Computed values

Q: What does r2SCAN meta-GGA give for melt-quenched amorphous In0.55Zn0.45O1.28 (remark: a learned potential made the glass)?
A: The static dielectric constant is 14.9.

Q: What does r2SCAN meta-GGA give for melt-quenched amorphous HfBaOxNy (Hf:Ba = 63:37, O:N = 59:41) (remark: a learned potential made the glass)?
A: The static dielectric constant is 17.4.

Q: What does r2SCAN meta-GGA give for amorphous Sn48Zn38Ga14 oxide (remark: a learned potential made the glass)?
A: The static dielectric constant is 14.0.

Task: estimate the r2SCAN meta-GGA result for amorphous Al67Hf17La16 oxide (remark: a learned potential made the glass).
Answer: static dielectric constant 13.7